DD-RSH-CAM predicts that K₄Cu₂AsSb [Amm2, #38] (-1% uniaxial strain along [100]) has a computed smallest direct gap of 2.208 eV.